Calculations on the initial uptake of diethylzinc with no inhibitor on bare Mo(110) surface relative to amorphous Al2O3 with 7.2 OH nm⁻² (under 10 Pa of precursor) with transition-state theory on optB88-vdW//r2SCAN+rVV10 (no better than guessing on published processes) (remark: r2SCAN+rVV10 missed its lab check on sticking probabilities; first steps on ideal surfaces, not a film's selectivity; one patch of a glass that a learned potential made; the slab has a lower form; this approach missed its lab check on selectivity; uptake on Mo(110) may be too high) yield a log10 of the Mo(110)/Al2O3 uptake rate ratio at 150 °C of 0.0, a log10 of the Mo(110)/Al2O3 uptake rate ratio at 250 °C of 0.1 and a log10 of the Mo(110)/Al2O3 uptake rate ratio at 350 °C of 0.4.